Simulation summary

According to r2SCAN, Pb3ZrTi2O9 in Cm (remark: without LO-TO splitting) has a highest Γ-point phonon frequency of 808 1/cm.
According to r2SCAN with spin–orbit coupling, Fe2TiSi in Fm-3m (remark: The undoped crystal's own electrons and holes change the coefficient by 10 μV/K or more up to 10¹⁸ per cm³ at 600 K and up to 10¹⁹ at 900 K, and the second set's often at heavier doping and lower temperature too. Those values hang on the gap, and on giving electrons and holes the same relaxation time) has a ni at 600 K of 2.3e+17 per cm³ and a ni at 900 K of 6.2e+18 per cm³.